[DFT-HSE06] Rb3SbF6 (space group R3, no. 146), +1% biaxial strain in the (0001) plane: strain perpendicular to the (0001) plane = -0.903 %